Computed values

monoclinic Pd2NiPtGe4 (Pm), under biaxial strain of -2.4% in the (001) plane / DFT (PBEsol) / longest distance from Pt to its first shell of neighbours 2.975 Å / strain normal to the (001) plane 3.011 %